First-principles data

transition-state theory on r²SCAN+rVV10 run on bare (100) face of TiN, reaction MoO2Br2 → MoO2Br2* (between the inhibitors) at a full inhibitor layer of aniline (bound by aniline → C6H6N* + ½ H2; 4.5 per nm²), 1.78 nm² slab cell, gas phase at 10 Pa (remark: not checked against measurements; from a constrained structure, not a true saddle; its electronic state is in doubt; the top may be a constrained point on the way into the layer; with estimated vibrations) finished: log10 of the net rate per site in s⁻¹, ignoring competing reactions (250 °C) = -6.5, log10 of the net rate per site in s⁻¹, ignoring competing reactions (400 °C) = -5.3, log10 of the net rate per site in s⁻¹, ignoring competing reactions (550 °C) = -4.5